DFT (PBEsol) gives LiCuO2 [P3m1, No. 156] ([11-20], [0001] shear strain component = +5.4%) (remark: doubtful: the cell may not be fully relaxed) a mean distance to the nearest neighbour of 1.927 Å, a shortest distance from Cu to its first shell of neighbours of 1.934 Å and a longest distance from Cu to its first shell of neighbours of 2.062 Å.